CdAlF6 in R-3, no. 148 was studied in r2SCAN+SOC, where its DOS near EF (about ±0.2 eV) equals 1.209 states/eV per atom.